## YAgSe2 in P2/m, on the lattice of YAgS2
r²SCAN results
average nearest-neighbor distance ⟨d_NN⟩: 2.604 Å
average Se-site bond length (5 nearest neighbors): 2.716 Å

## zinc silicon nitride in I4̄2d, +3% (110) biaxial strain, out-of-plane dimension fixed
HSE06 results
average nearest-neighbor distance ⟨d_NN⟩: 1.844 Å
distance from silicon to the closest atom in its first coordination shell: 1.768 Å
distance from silicon to the furthest atom in its first coordination sphere: 1.778 Å